First-principles data

Crystal & Symmetry & System & Functional & Remark & Result \\
\hline
TiAu$_2$Zn$_2$ & Cmcm, orthorhombic & (010) slab, thickness t = 8.6 Å & r²SCAN+SOC & - & density of states within about 0.2 eV of the Fermi level 0.627 states/eV per atom \\
Sc$_2$AlN$_3$ & Pmmn, orthorhombic & Zr dopant on a Sc site (site 2 of 2), 1 out of 16 & HSE06 & doubtful: it includes the strain energy of another functional's geometry & substitution energy 0.57 eV \\
Nb$_4$VC$_2$N$_3$ & P3m1, trigonal & neutral Nb vacancy defect (site 4 of 4), 40-atom simulation cell, with respect to the elemental phases & r²SCAN+D3(BJ) & - & formation energy 4.15 eV \\
In$_2$Al$_5$GaTe$_4$S$_4$ & Cm, monoclinic & - & r²SCAN+D3(BJ) & doubtful: the gap is so narrow that the bands may be inverted & hole mass (harmonic mean over directions) 0.306 m_e \\
KInO$_2$ & R$\bar{3}$m, rhombohedral & - & r2SCAN & - & lattice constant a 3.310 Å; lattice constant c 18.31 Å \\
Mg2Pt6B & Fm-3m & - & r2SCAN & - & volume 14.7 Å³ per atom \\
Rb$_2$MgCdF$_6$ & Fm$\bar{3}$m, cubic & (110) slab, thickness t = 6.0 Å & HSE06 & - & mean distance to the nearest neighbour 2.113 Å; distance between the film's outermost nuclei 5.769 Å; shortest distance between two atoms 1.878 Å \\
K3Ag2AuAs2 & C2/m & - & r2SCAN & - & formation energy -0.50 eV per atom \\
VPd2Zn & P4/mmm & (110) surface, 7.7 Å film & r2SCAN & - & surface energy 1.78 J/m² \\
Mg$_2$Pd$_4$Sn$_3$ & - & film with its surfaces parallel to the (001) planes, approximately 9 Å in thickness, {0001}-oriented in the parent hexagonal frame, silicon in place of the outermost tin & PBEsol & - & mean distance to the nearest neighbour 2.556 Å; height between the outermost atoms 6.255 Å; distance from a replaced site to the nearest atom of the rest of the film 2.410 Å \\
Sc$_8$AsPS$_4$ & Amm2, orthorhombic & - & BEEF-vdW & doubtful: it includes the strain energy of another functional's geometry & formation energy -1.51 eV per atom \\
Ga$_2$GeBi & I$\bar{4}$2d, tetragonal & - & HSE06 & - & density of states within about 0.2 eV of the Fermi level 0.443 states/eV per atom \\
Ga$_5$AlN$_4$P$_2$ & P3, trigonal & - & HSE06 & - & calculated widest gap near the Fermi level 1.421 eV; calculated gap between filled and empty levels 1.421 eV \\
In$_6$Al$_2$N$_5$P$_3$ & Cm, monoclinic & neutral In vacancy defect (site 6 of 6), 32 atoms per supercell & PBEsol & - & density of states within about 0.4 eV of the Fermi level 0.349 states/eV per atom \\
Bi$_2$Si$_3$O$_9$ & P6$_3$/m, hexagonal & Ir dopant on a Bi site, 1 out of 4 & vdW-DF-cx & doubtful: it includes the strain energy of another functional's geometry & substitution energy 4.10 eV \\
Mg$_3$Rh$_2$Zn$_4$ & C2/m, monoclinic & (100) slab, thickness t = 8.3 Å & HSE12s & - & calculated band gap 0.00 eV \\
Al3B4N7 & R3m & C substituting for N (site 2 of 7), 4.76% C & revTPSS & - & net spin moment of the cell 1 μB; largest spin moment on one atom 0.306 μB \\
Sc$_4$Pt$_2$AuAg & R$\bar{3}$m, rhombohedral & (11$\bar{2}$0) slab, thickness t = 7.0 Å & r²SCAN+SOC & - & density of states within about 0.2 eV of the Fermi level 0.609 states/eV per atom \\
IrCu$_2$Al$_4$ & Cmmm, orthorhombic & neutral Ir vacancy defect, 28-atom simulation cell, with respect to the elemental phases & PET-OMat-S (machine-learned potential) & - & formation energy 3.15 eV \\
MgCd$_2$Hg$_2$S$_5$ & Imm2, orthorhombic & (100) slab, thickness t = 4.1 Å & PBEsol & - & ionization energy 5.77 eV \\
YAu$_2$ & I4/mmm, tetragonal & (001) slab, thickness t = 4.5 Å & HSEsol & - & calculated band gap 0.00 eV \\
PdTe$_5$ & P2/m, monoclinic & (100) slab, thickness t = 15.3 Å & HSE06 & - & work function 4.90 eV \\
BaCaZn$_2$Ga$_2$ & P$\bar{3}$m1, trigonal & Tl dopant on a Ga site, 1 out of 8 & vdW-DF-cx & doubtful: it includes the strain energy of another functional's geometry & substitution energy 0.29 eV \\
BaOsCoO$_6$ & P312, trigonal & - & PBEsol & - & lowest optical phonon at the zone centre (negative if imaginary) 85.60 cm⁻¹ \\